1. the second transition state in the aqueous cleavage of the Ge-F bond of Ge(OH)3-F by HF2⁻, 3 further explicit waters, etchant at 1 mol/L, associative path; at this point: Ge-F breaks and H transfer: B3LYP-D4/C-PCM Ge-F distance (bond to the leaving group) 2.473 Å, magnitude of the imaginary frequency 59 cm-1